Simulation summary

cesium potassium gold antimonide CsK2Au3Sb2 (R-3m, no. 166); WC; effective mass of electrons 0.18 m_0
SrZrO3 (strontium zirconium trioxide) (Cmcm, no. 63); DFT (PBEsol); effective mass of electrons 0.60 m_0
cubic CaSiO3 perovskite (Pm-3m); rMGGAC; effective mass of electrons 0.38 m_0
Zn4O3S (I-42m, no. 121), uniaxially strained by +1.6% along [110]; TASK; effective mass of electrons 0.23 m_0
Mg2Zn2SeTe3 (P-4m2); AK13; effective mass of electrons 0.32 m_0
C2N4O4S3 (C2/c, no. 15), at 3 gigapascals; SCAN+rVV10; effective mass of electrons 2.40 m_0
HfSe2 (hafnium(IV) selenide) (Pca2_1, no. 29); BLYP; effective mass of electrons 1.12 m_0
LaAlP2O6 (R-3m, no. 166); HSE06 hybrid DFT; effective mass of electrons 0.59 m_0
MgZn6Te7 (R3m), +1.5% biaxial strain in the (11-20) plane; r2SCAN meta-GGA; effective mass of electrons 0.12 m_0
C24H16F4I2N2 (P-1, no. 2), uniaxially strained by +2.4% along [010]; rVV10 (remark: doubtful); effective mass of electrons 5.76 m_0
Li2MgSiS4 (I-4), -1% biaxial strain in the (001) plane; r2SCAN meta-GGA; effective mass of electrons 0.49 m_0
ZnInGaSe3Te (P1), +2.4% uniaxial strain along [100]; HSE06 hybrid DFT; effective mass of electrons 0.16 m_0
trigonal elemental selenium; r2SCAN+D3(BJ); effective mass of electrons 0.22 m_0
Zn2HgS2Te (I-4m2, no. 119), at 1.5 gigapascals; LMBJ; effective mass of electrons 0.20 m_0
Rb3SbF6 (R3, no. 146), +2% biaxial strain parallel to (0001); r2SCAN meta-GGA; effective mass of electrons 1.20 m_0
indium zirconium chloride In2ZrCl6 (R-3, no. 148); r2SCAN+rVV10 (remark: doubtful: the result may have an error that comes from the set-up or the analysis); effective mass of electrons 1.82 m_0
CH4As2O (P-421m), at 3 GPa; HSE06+D3(BJ) (remark: doubtful); effective mass of electrons 0.67 m_0
ScAg3As2O8 (C2/m, no. 12); r2SCAN meta-GGA; effective mass of electrons 0.38 m_0
lead cadmium sulfide Pb3Cd2S5 (I4/mmm, no. 139); DFT-LDA; effective mass of electrons 0.23 m_0
SnS2 (stannic sulfide), freestanding sheet; r2SCAN meta-GGA; effective mass of electrons 0.38 m_0
GaAl6BN8 (P3m1, no. 156), lattice fixed to that of InAl6BN8; r2SCAN meta-GGA; effective mass of electrons 0.30 m_0
ε-tellurium(IV) iodide, -2.4% biaxial strain parallel to (001); rev-vdW-DF2; effective mass of electrons 0.91 m_0
ordered Mo0.75W0.25O3 (Cm, no. 8), +3% biaxial strain parallel to (001); rev-vdW-DF2 (remark: doubtful); effective mass of electrons 1.27 m_0
Ag2InAsTe4 (I-4, no. 82); r2SCAN meta-GGA; effective mass of electrons 0.30 m_0